Calculated properties

1. MgHgZn₂Se₄ in I4̄2m, No. 121: PET-OMat-S+D3(BJ) (machine-learned potential) incompressibility 55 GPa
2. ordered Mg₀.₂₅Cd₀.₇₅Te in R3m, No. 160: GGA-PBEsol E_form -0.49 eV per atom
3. H3F2 in P1, at 6 GPa: r²SCAN+D3(BJ) (remark: without LO-TO splitting) highest-frequency Γ mode without LO–TO splitting 4488 cm^-1
4. Rh2ZnSi in P4/mmm, on the lattice of Rh2ZnAl: GGA-PBEsol (ρλ)_ab 12.24 10⁻¹⁶ Ω m², c-axis resistivity–mean free path product 23.89 10⁻¹⁶ Ω m²